Computed values

We ran PET-MAD-S 1.6 (machine-learned potential) on the (100) facet of CaSc2Pd2 in P4/mbm (thickness t = 7.8 Å) and found that its E_surf is 1.17 J m-2.

When the (11-20) facet of BaTaRhO6 in P312 (thickness t = 5.3 Å) is calculated with PET-OMat-S (machine-learned potential), the E_surf is 0.56 J m-2.